DFT results

r²SCAN predicts that the (021) surface of Ta2FeOsAl2 (P21/m) has a surface energy γ of 2.84 J/m2. r²SCAN gives SrSn3Nb8O24 (P1) a crystal density of 5.56 g/cm^3, a decomposition energy (negative if stable) of 8 meV/atom and a crystal binding energy relative to isolated atoms of 6.36 eV atom⁻¹. r²SCAN gives Cu6CdAl8ThO24 (Pm-3) a net magnetization of 0.00 μB per atom. r²SCAN predicts that the (001) surface of Rb4La4Ta7TcO28 (Cm) has a surface energy γ of 0.26 J/m2. r²SCAN predicts that HfB2O5 (P3121) has a V/N of 8.3 Å³ per atom. PBEsol gives HfAu (P4/nmm) a shear modulus μ of 69 GPa and a Young's modulus of 180 GPa. r2SCAN+U predicts that CuVO3 (R3c) has a max. atomic moment of 0.63 μB, a magnetisation μ0M of 0.00 T and a magnitude of the spin polarization at the Fermi level of 100 %. r2SCAN+rVV10 predicts that HgV2O6 (C2/m) has a net magnetization of 0.00 μB per atom.